DFT results

According to GGA-PBEsol, Ga2CS (space group P3m1) (+2.4% biaxial strain in the (10-10) plane) has an energy relative to the unstrained cell of 10.05 meV/atom and a mean in-plane stress, positive in tension of 4.112 GPa.
At the rev-vdW-DF2 level, SnPb$_3$Se$_3$Te (space group Pm, #6) shows a volume of 30.4 Å³/atom.
According to MACE-MPA-0 (machine-learned potential), MgCNi3 (space group Pm-3m) (-1.6% uniaxial strain along [001]) has an energy relative to the unstrained cell of 2.440 meV/atom and a uniaxial stress, positive in tension of -4.424 GPa.
At the GGA-PBEsol level, Mn$_2$NiAuSb$_2$ (space group R3m, #160) (P = 8 GPa) shows a change in volume of -6.302 %.